Calculated properties

Compound & Symmetry & Functional & Result \\
\hline
Ag1 K2 P1 & Cmcm, orthorhombic & r2SCAN+rVV10 & E_above_hull 0.0 meV/atom; atomisation energy per atom 2.58 eV/atom; density ρ 3.29 g/cc \\
Cr3 Cu3 Li4 O16 Te2 & P1, triclinic & r2SCAN+U & E_above_hull 29 meV/atom; density ρ 5.12 g/cc; formation energy per atom including spin-orbit coupling -1.690 eV/atom \\
Ag1 Cl6 Na1 Ru1 & P-31c, trigonal & r2SCAN & E_above_hull 19 meV/atom; atomisation energy per atom 3.01 eV/atom; density ρ 3.51 g/cc \\
double perovskite Ba$_{2}$YbOsO$_{6}$ & - & r2SCAN & E_above_hull 0.0 meV/atom; atomisation energy per atom 5.81 eV/atom; density ρ 8.46 g/cc; formation energy per atom including spin-orbit coupling -2.696 eV/atom \\